First-principles data

kesterite Ag2ZnGeS4 (I-4)
functional: HSE06+D3
formation energy: -0.48 eV/atom
observed: Ag2ZnGeS4 (phase not stated): formation enthalpy = -448.9 kJ/mol (298.15 K, from equilibrium with GeS, Ge and ZnS, extrapolated from about 500 K, EMF of galvanic cells)

In5 Sb3 Sn1 Te1 (P1), temperature: 300
functional: Boltzmann equation in the hybrid HSE06
remark: k-mesh untested
direction-averaged lattice thermal conductivity κ_lat at room temperature from the HSE06 phonon BTE: 5.92 W m⁻¹ K⁻¹
lattice contribution to the thermal conductivity at room temperature, minimized over direction (Boltzmann equation, HSE06 hybrid functional): 5.86 W m⁻¹ K⁻¹
highest-to-lowest directional ratio of lattice thermal conductivity κl at room temperature obtained by solving the BTE with HSE06: 1.02

Ca1 O4 Sc2 (Pnma)
functional: HSE
HSE06 lattice thermal conductivity along the most conductive direction at room temperature: 11.07 W m⁻¹ K⁻¹

TiS2 (Pnma)
functional: DD-RSH-CAM
calculated bandgap energy: 0.56 eV
observed: TiS2 (P-3m1): band gap = 0.2 eV (approximate, degenerate semiconductor)

C1 Hf4 O1(011) slab (P21/c)
functional: r2SCAN+rVV10
specific surface energy: 2.52 J/m2

ScAlO3 perovskite(121) slab (Pnma)
functional: r²SCAN
specific surface energy: 1.67 J/m2

Ca1 Pb1 Te2 (R-3m)
functional: HSE
calculated minimum vertical gap between the valence and conduction bands: 2.03 eV

In6 O12 Te1 (R-3)
functional: r²SCAN
rigidity modulus: 66 GPa
modulus of elasticity: 175 GPa

In3 O6 V1(11-20) slab (R-3)
functional: r²SCAN
IP: 4.39 eV

Ca1 Hg1 Sn1 (P63mc)
functional: r2SCAN+rVV10
spin polarization of the current (negative for minority spin): 0.00 %
rms electron velocity at the Fermi level: 4.74 10⁵ m/s
smallest principal plasma frequency: 1.12 eV
ρλ product: 101.0 10⁻¹⁶ Ω m²
product of bulk resistivity and mean free path along the most favourable axis: 82.3 10⁻¹⁶ Ω m²
ρλ along the worst axis: 185.4 10⁻¹⁶ Ω m²

B2 PdBe(100) slab (Pm-3m)
functional: r²SCAN
specific surface energy: 1.86 J/m2

B2 Ir3 Nd1 (P6/mmm)
functional: r²SCAN
incompressibility: 250 GPa

Ba3 O6 Y2 (I4/mmm)
functional: r2SCAN0
remark: without LO-TO splitting
top zone-centre optical mode: 588 cm^-1

Bi2 Sr1 Zn1(102) slab (I4/mmm)
functional: r²SCAN
specific surface energy: 0.46 J/m2

Ni1 O6 Sr2 Te1(101) slab (I4/m)
functional: r2SCAN+U
IP: 5.25 eV

Cd6 In1 Sr2(0001) slab (P-3m1)
functional: r²SCAN
work function Φ: 2.81 eV

Ni3 Zn4 (P63/m)
functional: G0W0@r2SCAN
excited-electron lifetime at 2 eV from one-shot GW: 7.2 fs
inelastic mean free path of electrons at 2 eV from one-shot GW: 6.7 nm
inelastic mean free path of electrons at 5 eV from one-shot GW: 2.1 nm
hot-hole lifetime at 2 eV (G0W0): 1.9 fs
hole IMFP at 2 eV (G0W0): 0.2 nm

N4 Sc1 Ti3 (Cmmm)
functional: r²SCAN
proportion of the positive part of the thermal expansion coefficient α at room temperature cancelled by phonons with Grüneisen parameter γ < 0, from the r2SCAN functional: 0.00 %
r2SCAN full-QHA average linear CTE at room temperature: 7.6 ×10⁻⁶ K⁻¹

monoclinic YO(OH)
functional: r²SCAN
formation energy: -2.87 eV/atom

Cd2 O6 Sb1 Sc1 (R3)
functional: HSE
calculated bandgap energy: 3.64 eV

Ag1 Ga3 P2 Se2(001) slab (P-4m2)
functional: r²SCAN
specific surface energy: 0.38 J/m2

TaNbO4 (P21)
functional: HSE
calculated bandgap energy: 1.12 eV

B2 FeCo
functional: r2SCAN+DMFT at 600 K with a fixed double counting, paramagnetic, with an assumed rate for phonons
Seebeck coefficient S at T = 600 K from dynamical mean-field theory: -3.6 uV/K

Ru4 Si1 Ti3 (R-3m)
functional: r²SCAN
volume: 13.9 Å^3/atom